DFT results

- HfSnGe$_2$O$_8$ in I-4, under uniaxial strain of -1.6% in the [001] direction: DFT-PBEsol electron effective mass m* 0.28 m_0
- TiAsCl in P3m1, -0.5% equibiaxial strain in (0001): PET-OMAD-S+D3(BJ) (machine-learned potential) mean atomic volume 18.3 Å³ per atom
- ordered Sn$_{0.5}$Ge$_{2.5}$N$_4$ in Pm: DFT (LDA) (remark: doubtful: it includes the strain energy of another functional's geometry) ΔH$_f$ -0.23 eV/atom
- Sr$_2$Co$_5$B$_4$ in Fmmm: DFT-PBE net spin moment 0.00 μB per atom
- Na$_3$AuO$_3$ in P4$_2$/mnm: DFT-PBEsol mean atomic volume 14.3 Å³ per atom
- FeMn$_2$CSn in P4/mmm, under uniaxial strain of +1.5% in the [100] direction: DFT-PBE net spin moment 0.72 μB per atom
- In$_3$PAs$_2$ in P6$_3$mc: DFT-PBEsol mean atomic volume 27.3 Å³ per atom
- Li$_2$NiIn in F-43m, cell parameters taken from Li$_2$PdIn: DFT-PBEsol DOS within ~0.2 eV of E$_F$ 0.498 states/eV per atom, mean magnitude of the group velocity on the Fermi surface 6.422 10⁵ m/s, maximum site-projected spin moment 0.000 Bohr magnetons